When Pt7PdGeSi7 (Pm) is calculated with DFT-LDA, the theoretical band gap is 0.00 eV. When MnPdNi6 (P4/mmm) is calculated with DFT (PBE), the volume is 11.8 Å³ per atom. When FeNiCl4 (C2/m) (+1.6% uniaxial strain along [010]) is calculated with rev-vdW-DF2, the theoretical band gap is 0.00 eV. When Y3Mn6NiC2 (P63/mmc) is calculated with DFT (PBE), the lattice constant a is 5.227 Å and the lattice constant c is 14.23 Å.